When MoS<sub>2</sub> (P6<sub>3</sub>/mmc) (2H structure, (10-10)[-12-10] shear strain applied, other strain components free to relax) is calculated with r²SCAN+rVV10, the stiffness of the softest long-wavelength acoustic wave (at 10.5% shear strain) is 3.7 GPa and the stiffness of the softest long-wavelength acoustic wave (at 14% shear strain) is 0.5 GPa.
We ran r2SCAN on BeTe (F-43m) (under (111)[-1-12] shear, all other stress components relaxed) and found that its stiffness of the softest long-wavelength acoustic wave (at 28% shear strain) is 5.4 GPa.
We ran r2SCAN on IrAl<sub>3</sub> (P6<sub>3</sub>/mmc) (Na<sub>3</sub>As-type, (01-10)[2-1-10] shear, other stress components relaxed) and found that its stiffness of the softest long-wavelength acoustic wave (at 21% shear strain) is 0.7 GPa.
When ZrO<sub>2</sub> (P2<sub>1</sub>/c) (monoclinic baddeleyite phase, a < b < c, β = 99°, sheared on the (110) plane in the [001] direction, other stresses relaxed to zero) is calculated with r2SCAN, the stiffness of the softest long-wavelength acoustic wave (at 12.2% shear strain) is 29.6 GPa.
We ran r2SCAN on GeTe (R3m) (polar rhombohedral structure, in compression along [2-1-10], other stresses relaxed) and found that its stiffness of the softest long-wavelength acoustic wave (at 12% compressive strain) is 4.0 GPa.
We ran r2SCAN on NiGe (Pnma) (structure type MnP, b < a < c, shear plane (010), shear direction [001], all other σ<sub>ij</sub> = 0) and found that its stiffness of the softest long-wavelength acoustic wave (at 8.8% shear strain) is 7.4 GPa.
We ran r2SCAN on SiC (F-43m) (in uniaxial strain normal to (111), lateral lattice held) and found that its stiffness of the softest long-wavelength acoustic wave (at 12% tensile strain) is 105.1 GPa.
We ran PBEsol on Co (P6<sub>3</sub>/mmc) (under negative hydrostatic pressure) and found that its stiffness of the softest long-wavelength acoustic wave (at 4% mean linear strain) is 70.2 GPa and its stiffness of the softest long-wavelength acoustic wave (at 6% mean linear strain) is 57.5 GPa.
When Ge<sub>3</sub>N<sub>4</sub> (P6<sub>3</sub>/m) (β-Si<sub>3</sub>N<sub>4</sub> structure, uniaxial tensile stress along [0001]) is calculated with r2SCAN, the stiffness of the softest long-wavelength acoustic wave (at 17.5% tensile strain) is 27.0 GPa.
When NiAl (Pm-3m) (constant hydrostatic P = −2 GPa, (110)[001] shear, other σ<sub>ij</sub> relaxed, stress and strain referenced to the state under P alone) is calculated with r2SCAN, the stiffness of the softest long-wavelength acoustic wave (at 14% shear strain) is 15.7 GPa and the stiffness of the softest long-wavelength acoustic wave (at 17.5% shear strain) is 6.0 GPa.
When W (Pm-3n) (A15 phase, pure shear stress on the (001) plane in the [110] direction) is calculated with r2SCAN, the stiffness of the softest long-wavelength acoustic wave (at 17.5% shear strain) is 74.3 GPa and the stiffness of the softest long-wavelength acoustic wave (at 24.5% shear strain) is 28.3 GPa.
When CdTe (F-43m) ((110) biaxial tension, equal in-plane strains, zero out-of-plane normal stress) is calculated with r2SCAN (remark: past the first instability in r2SCAN), the stiffness of the softest long-wavelength acoustic wave (at 12% biaxial strain) is 3.2 GPa and the stiffness of the softest long-wavelength acoustic wave (at 14% biaxial strain) is -11.4 GPa.